At the hybrid DFT (HSE06) level, the (Sn_Ga–V_Ga) defect complex in zinc blende gallium arsenide (in its lowest form at each charge) shows a transition level above the valence band top at a hydrostatic volume change of -1.5% (0/-1) of 0.271 eV, a transition level above the valence band top at a hydrostatic volume change of +1.5% (0/-1) of 0.306 eV, a transition level above the valence band top at +2% biaxial strain in the (001) plane in the most favourable orientation (0/-1) of 0.208 eV, a transition level above the valence band top at -1% strain under uniaxial stress along [110] in the most favourable orientation (0/-1) of 0.220 eV and a transition level above the valence band top at +1% strain under uniaxial stress along [110] in the most favourable orientation (0/-1) of 0.269 eV.
At the hybrid DFT (HSE06) level, the (Au_Si–Te_Si) defect complex in c-silicon (in its lowest form at each charge) (remark: the spin is unsure) shows a transition level above the valence band top at a hydrostatic volume change of -1.5% (+1/0) of 0.483 eV, a transition level above the valence band top at a hydrostatic volume change of +1.5% (+1/0) of 0.477 eV, a transition level above the valence band top at -2% biaxial strain in the (001) plane in the most favourable orientation (+1/0) of 0.493 eV, a transition level above the valence band top at +2% biaxial strain in the (001) plane in the most favourable orientation (+1/0) of 0.407 eV and a transition level above the valence band top at +1% strain under uniaxial stress along [110] in the most favourable orientation (+1/0) of 0.471 eV.
At the hybrid DFT (HSE06) level, the (Si_B–V_N) defect complex in c-boron nitride (in its lowest form at each charge) (remark: not checked against measurements) shows a transition level above the valence band top at a hydrostatic volume change of -1.5% (+1/0) of 2.831 eV, a transition level above the valence band top at a hydrostatic volume change of +1.5% (+1/0) of 2.875 eV, a transition level above the valence band top at -2% biaxial strain in the (001) plane in the most favourable orientation (+1/0) of 2.860 eV, a transition level above the valence band top at +2% biaxial strain in the (001) plane in the most favourable orientation (+1/0) of 2.835 eV, a transition level above the valence band top at -1% strain under uniaxial stress along [110] in the most favourable orientation (+1/0) of 2.777 eV and a transition level above the valence band top at +1% strain under uniaxial stress along [110] in the most favourable orientation (+1/0) of 2.820 eV.
According to hybrid DFT (HSE06), the (Al_Si–H_i) defect complex in sinoite (disilicon dinitride oxide) (in its lowest form at each charge) (remark: the pair may not be bound; not checked against measurements) has a transition level above the valence band top at a hydrostatic volume change of -1.5% (0/-2) of 4.789 eV, a transition level above the valence band top at a hydrostatic volume change of +1.5% (0/-2) of 4.686 eV, a transition level above the valence band top at -2% biaxial strain in the (001) plane (0/-2) of 4.842 eV, a transition level above the valence band top at -1% strain under uniaxial stress along [100] (0/-2) of 4.768 eV and a transition level above the valence band top at +1% strain under uniaxial stress along [100] (0/-2) of 4.701 eV.
According to hybrid DFT (HSE06), the (Hf_Al–Zr_Al) defect complex in w-aluminum nitride (in its lowest form at each charge) (remark: not checked against measurements) has a transition level above the valence band top at a hydrostatic volume change of -1.5% (0/-1) of 4.917 eV, a transition level above the valence band top at a hydrostatic volume change of +1.5% (0/-1) of 4.880 eV, a transition level above the valence band top at -2% biaxial strain in the (001) plane (0/-1) of 5.136 eV, a transition level above the valence band top at +2% biaxial strain in the (001) plane (0/-1) of 4.664 eV, a transition level above the valence band top at -1% strain under uniaxial stress along [100] in the most favourable orientation (0/-1) of 4.929 eV and a transition level above the valence band top at +1% strain under uniaxial stress along [100] in the most favourable orientation (0/-1) of 4.826 eV.
According to hybrid DFT (HSE06), the (La_Al–Zn_Al) defect complex in corundum (alumina) (in its lowest form at each charge) (remark: the supercell may bias an open shell's anisotropy; not checked against measurements) has a transition level above the valence band top at a hydrostatic volume change of -1.5% (0/-1) of 1.691 eV, a transition level above the valence band top at a hydrostatic volume change of +1.5% (0/-1) of 1.658 eV, a transition level above the valence band top at -2% biaxial strain in the (001) plane (0/-1) of 1.765 eV, a transition level above the valence band top at +2% biaxial strain in the (001) plane (0/-1) of 1.386 eV, a transition level above the valence band top at -1% strain under uniaxial stress along [100] in the most favourable orientation (0/-1) of 1.707 eV and a transition level above the valence band top at +1% strain under uniaxial stress along [100] in the most favourable orientation (0/-1) of 1.651 eV.
According to hybrid DFT (HSE06), C on O's site next to La on Hf's site in HfO2 (Pca21) (in its lowest form at each charge) (remark: the supercell may bias an open shell's anisotropy; not checked against measurements) has a transition level above the valence band top at a hydrostatic volume change of -1.5% (+1/0) of 3.238 eV, a transition level above the valence band top at a hydrostatic volume change of +1.5% (+1/0) of 3.237 eV, a transition level above the valence band top at -2% biaxial strain in the (001) plane (+1/0) of 2.886 eV and a transition level above the valence band top at -1% strain under uniaxial stress along [100] (+1/0) of 3.104 eV.
According to hybrid DFT (HSE06), Zn on Ga's site next to interstitial Li in β-Ga2O3 (C2/m) (in its lowest form at each charge) (remark: the supercell may bias an open shell's anisotropy; not checked against measurements) has a transition level above the valence band top at a hydrostatic volume change of -1.5% (+2/+1) of 0.323 eV, a transition level above the valence band top at a hydrostatic volume change of +1.5% (+2/+1) of 0.448 eV, a transition level above the valence band top at +2% biaxial strain in the (001) plane (+2/+1) of 0.344 eV, a transition level above the valence band top at -1% strain under uniaxial stress along [100] (+2/+1) of 0.381 eV and a transition level above the valence band top at +1% strain under uniaxial stress along [100] (+2/+1) of 0.393 eV.
At the hybrid DFT (HSE06) level, the (O_C–V_C) defect complex in carbon (Fd-3m) (in its lowest form at each charge) shows a transition level above the valence band top at a hydrostatic volume change of -1.5% (+1/0) of 1.715 eV, a transition level above the valence band top at a hydrostatic volume change of +1.5% (+1/0) of 1.741 eV, a transition level above the valence band top at +2% biaxial strain in the (001) plane in the most favourable orientation (+1/0) of 1.597 eV, a transition level above the valence band top at -1% strain under uniaxial stress along [110] in the most favourable orientation (+1/0) of 1.720 eV and a transition level above the valence band top at +1% strain under uniaxial stress along [110] in the most favourable orientation (+1/0) of 1.684 eV.
According to hybrid DFT (HSE06), the (C_Si–Cl_C) defect complex in 4H-silicon carbide (P63mc) (in its lowest form at each charge) (remark: its two charges lie on unlike sites or axes; not checked against measurements) has a transition level above the valence band top at a hydrostatic volume change of -1.5% (+2/+1) of 1.944 eV, a transition level above the valence band top at a hydrostatic volume change of +1.5% (+2/+1) of 1.973 eV, a transition level above the valence band top at -2% biaxial strain in the (001) plane (+2/+1) of 1.840 eV, a transition level above the valence band top at +2% biaxial strain in the (001) plane (+2/+1) of 1.884 eV, a transition level above the valence band top at -1% strain under uniaxial stress along [100] in the most favourable orientation (+2/+1) of 1.882 eV and a transition level above the valence band top at +1% strain under uniaxial stress along [100] in the most favourable orientation (+2/+1) of 1.925 eV.
According to hybrid DFT (HSE06), the (Zr_Sc–V_O) defect complex in cubic scandium oxide (Ia-3) (in its lowest form at each charge) (remark: the supercell may bias an open shell's anisotropy; not checked against measurements) has a transition level above the valence band top at a hydrostatic volume change of -1.5% (0/-1) of 5.320 eV, a transition level above the valence band top at a hydrostatic volume change of +1.5% (0/-1) of 5.247 eV, a transition level above the valence band top at -2% biaxial strain in the (001) plane in the most favourable orientation (0/-1) of 5.247 eV, a transition level above the valence band top at +2% biaxial strain in the (001) plane in the most favourable orientation (0/-1) of 5.122 eV, a transition level above the valence band top at -1% strain under uniaxial stress along [110] in the most favourable orientation (0/-1) of 5.282 eV and a transition level above the valence band top at +1% strain under uniaxial stress along [110] in the most favourable orientation (0/-1) of 5.252 eV.
According to hybrid DFT (HSE06), the (Ge_Si–N_O) defect complex in α-quartz silica (in its lowest form at each charge) (remark: the supercell may bias an open shell's anisotropy; not checked against measurements) has a transition level above the valence band top at a hydrostatic volume change of -1.5% (0/-1) of 3.604 eV, a transition level above the valence band top at a hydrostatic volume change of +1.5% (0/-1) of 3.587 eV, a transition level above the valence band top at -2% biaxial strain in the (001) plane (0/-1) of 3.619 eV, a transition level above the valence band top at +2% biaxial strain in the (001) plane (0/-1) of 3.561 eV, a transition level above the valence band top at -1% strain under uniaxial stress along [100] in the most favourable orientation (0/-1) of 3.604 eV and a transition level above the valence band top at +1% strain under uniaxial stress along [100] in the most favourable orientation (0/-1) of 3.582 eV.
At the hybrid DFT (HSE06) level, the (Mg_Si–Si_N) defect complex in beta-silicon nitride (in its lowest form at each charge) (remark: the supercell may bias an open shell's anisotropy; not checked against measurements) shows a transition level above the valence band top at a hydrostatic volume change of -1.5% (+1/0) of 3.158 eV, a transition level above the valence band top at a hydrostatic volume change of +1.5% (+1/0) of 2.947 eV, a transition level above the valence band top at -2% biaxial strain in the (001) plane (+1/0) of 3.398 eV, a transition level above the valence band top at +2% biaxial strain in the (001) plane (+1/0) of 2.754 eV, a transition level above the valence band top at -1% strain under uniaxial stress along [100] in the most favourable orientation (+1/0) of 3.104 eV and a transition level above the valence band top at +1% strain under uniaxial stress along [100] in the most favourable orientation (+1/0) of 2.988 eV.
According to hybrid DFT (HSE06), P_Se in zinc blende ZnSe (F-43m) (in its lowest form at each charge) (remark: not checked against measurements) has a transition level above the valence band top at a hydrostatic volume change of -1.5% (+1/0) of 0.240 eV, a transition level above the valence band top at -2% biaxial strain in the (001) plane in the most favourable orientation (+1/0) of 0.284 eV and a transition level above the valence band top at -1% strain under uniaxial stress along [110] in the most favourable orientation (+1/0) of 0.316 eV.
According to hybrid DFT (HSE06), Nb on Zr's site next to interstitial H in monoclinic ZrO2 (P21/c) (in its lowest form at each charge) (remark: the supercell may bias an open shell's anisotropy; not checked against measurements) has a transition level above the valence band top at a hydrostatic volume change of -1.5% (+1/0) of 3.643 eV, a transition level above the valence band top at a hydrostatic volume change of +1.5% (+1/0) of 3.689 eV, a transition level above the valence band top at -2% biaxial strain in the (001) plane (+1/0) of 3.762 eV, a transition level above the valence band top at +2% biaxial strain in the (001) plane (+1/0) of 3.628 eV, a transition level above the valence band top at -1% strain under uniaxial stress along [100] (+1/0) of 3.669 eV and a transition level above the valence band top at +1% strain under uniaxial stress along [100] (+1/0) of 3.640 eV.
At the hybrid DFT (HSE06) level, the (V_F–V_F) defect complex in fluorite calcium fluoride (in its lowest form at each charge) (remark: the supercell may bias an open shell's anisotropy; a doubtful electronic state; not checked against measurements) shows a transition level above the valence band top at a hydrostatic volume change of -1.5% (+1/0) of 7.424 eV, a transition level above the valence band top at a hydrostatic volume change of +1.5% (+1/0) of 7.405 eV, a transition level above the valence band top at -2% biaxial strain in the (001) plane in the most favourable orientation (+1/0) of 7.356 eV, a transition level above the valence band top at +2% biaxial strain in the (001) plane in the most favourable orientation (+1/0) of 7.247 eV, a transition level above the valence band top at -1% strain under uniaxial stress along [110] in the most favourable orientation (+1/0) of 7.411 eV and a transition level above the valence band top at +1% strain under uniaxial stress along [110] in the most favourable orientation (+1/0) of 7.389 eV.